Simulation summary

r2SCAN and r2SCAN+rVV10 predicts that MoP<sub>2</sub>O<sub>8</sub> (P2<sub>1</sub>2<sub>1</sub>2) has a largest component of the Pockels tensor of 1.57 pm/V, a largest EO figure of merit n³r of 7.71 pm/V and a maximum n³r/ε with ε along the applied field of 1.08 pm/V. r2SCAN and r2SCAN+rVV10 gives SeS (C2) a largest component of the Pockels tensor of 6.79 pm/V, a largest EO figure of merit n³r of 96.7 pm/V and a maximum n³r/ε with ε along the applied field of 16.6 pm/V. r2SCAN and r2SCAN+rVV10 gives Sr<sub>3</sub>As<sub>4</sub> (Fdd2) a largest component of the Pockels tensor of 4.06 pm/V, a largest EO figure of merit n³r of 120 pm/V and a maximum n³r/ε with ε along the applied field of 7.57 pm/V. r2SCAN predicts that Ag2BiAlS4 (Pmn21) has a largest component of the Pockels tensor of 5.51 pm/V, a largest EO figure of merit n³r of 111 pm/V and a maximum n³r/ε with ε along the applied field of 6.13 pm/V. r2SCAN gives tellurium dioxide (TeO<sub>2</sub>) (Fdd2) a largest component of the Pockels tensor of 7.13 pm/V, a largest EO figure of merit n³r of 60.6 pm/V and a maximum n³r/ε with ε along the applied field of 6.66 pm/V. r2SCAN gives Al<sub>2</sub>CTe (I-42d) a largest component of the Pockels tensor of 0.82 pm/V, a largest EO figure of merit n³r of 19.9 pm/V and a maximum n³r/ε with ε along the applied field of 1.68 pm/V. r2SCAN gives BaSn<sub>3</sub>O<sub>4</sub> (P-62c) a largest component of the Pockels tensor of 2.25 pm/V, a largest EO figure of merit n³r of 28.1 pm/V and a maximum n³r/ε with ε along the applied field of 2.37 pm/V. r2SCAN and r2SCAN+rVV10 predicts that Ca2ZnSb2 (Cmc21) has a largest component of the Pockels tensor of 4.83 pm/V, a largest EO figure of merit n³r of 173 pm/V and a maximum n³r/ε with ε along the applied field of 8.38 pm/V. r2SCAN gives BaGeB<sub>2</sub>S<sub>6</sub> (P1) a largest component of the Pockels tensor of 3.61 pm/V, a largest EO figure of merit n³r of 48.1 pm/V and a maximum n³r/ε with ε along the applied field of 4.87 pm/V. r2SCAN predicts that Cu<sub>2</sub>Al<sub>2</sub>TeSe<sub>3</sub> (C2) has a largest component of the Pockels tensor of 1.77 pm/V, a largest EO figure of merit n³r of 35.8 pm/V and a maximum n³r/ε with ε along the applied field of 3.81 pm/V. r2SCAN gives Na4Ga3Ge3O12Cl (P-43n) a largest component of the Pockels tensor of 1.39 pm/V, a largest EO figure of merit n³r of 5.52 pm/V, a maximum n³r/ε with ε along the applied field of 1.00 pm/V and a refraction index of 1.582. r2SCAN gives Ba3La4O9 (R3) a largest component of the Pockels tensor of 3.98 pm/V, a largest EO figure of merit n³r of 31.6 pm/V and a maximum n³r/ε with ε along the applied field of 1.20 pm/V.